Computed values

With r2SCAN+D4, we obtain for Ba₃Li₂ZnCd₃Ga₆ (C2) an electronic density of states near the Fermi level (within about 0.4 eV) of 0.504 states/eV per atom.

Calculations on AgInSn₂ (P4/mmm) with rev-vdW-DF2 yield an electronic density of states near the Fermi level (within about 0.4 eV) of 0.392 states/eV per atom.

With SG4, we obtain for S substituting for P in SrFe2P4 (I4/mmm) (1 in 16) an electronic density of states near the Fermi level (within about 0.4 eV) of 0.569 states/eV per atom.

Calculations on a neutral Pt-on-Ta antisite in Ta2RuPt (I4/mmm) (32-atom cell) with mBEEF yield an electronic density of states near the Fermi level (within about 0.4 eV) of 0.649 states/eV per atom.

With r2SCAN+D3(BJ), we obtain for As substituting for Sb in La2Au4Ga3Sb (P-4m2) (1 in 4) an electronic density of states near the Fermi level (within about 0.4 eV) of 0.457 states/eV per atom.

Calculations on the point defect Al_Fe in Hf₃FeN (Cmcm) (1-in-6 replacement) with r²SCAN yield an electronic density of states near the Fermi level (within about 0.4 eV) of 0.558 states/eV per atom.

With r²SCAN, we obtain for the point defect Hf_Ru in B2 VRu (Pm-3m) (25% Hf substitution) an electronic density of states near the Fermi level (within about 0.4 eV) of 0.757 states/eV per atom.

With HSE06, we obtain for K₃ZnF₆ (I4/m) an electronic density of states near the Fermi level (within about 0.4 eV) of 0.467 states/eV per atom.

With PBEsol, we obtain for Ba₃Nb₂S₇ (I4/mmm) an electronic density of states near the Fermi level (within about 0.4 eV) of 0.261 states/eV per atom.

Calculations on the point defect V_B⁰ in Pd₆Ag₂B (Fm-3m) (36-atom supercell) with PBEsol (remark: doubtful) yield an electronic density of states near the Fermi level (within about 0.4 eV) of 0.723 states/eV per atom.

Calculations on GaAlSb₂ (C222) with PBEsol yield an electronic density of states near the Fermi level (within about 0.4 eV) of 0.372 states/eV per atom.

With r2SCAN+rVV10+SOC, we obtain for V substituting for Ti in ZrTiCu (P4/nmm) (1 in 8) an electronic density of states near the Fermi level (within about 0.4 eV) of 0.775 states/eV per atom.

Calculations on Hf₈CN₅ (P1) with BEEF-vdW yield an electronic density of states near the Fermi level (within about 0.4 eV) of 0.474 states/eV per atom.

With r²SCAN, we obtain for the point defect Sb_Bi in Zr₂BiAs (P6₃/mmc) (1-in-8 replacement) an electronic density of states near the Fermi level (within about 0.4 eV) of 0.327 states/eV per atom.

Calculations on the point defect Mo_Mn (next to 12 Ni) in Mn₂FeCo₂Ni₇ (P4mm) (1-in-8 replacement) with r²SCAN yield an electronic density of states near the Fermi level (within about 0.4 eV) of 0.717 states/eV per atom, a spin polarisation of the electronic states near the Fermi level of -37.97 %, a total magnetization of the cell of 68.06 Bohr magnetons and a largest single-site spin moment (m_max) of 3.672 Bohr magnetons.

With PBEsol, we obtain for PuCoAl (P-62m) (remark: doubtful) an electronic density of states near the Fermi level (within about 0.4 eV) of 2.125 states/eV per atom, a spin polarisation of the electronic states near the Fermi level of 66.30 % and a largest single-site spin moment (m_max) of 4.462 Bohr magnetons.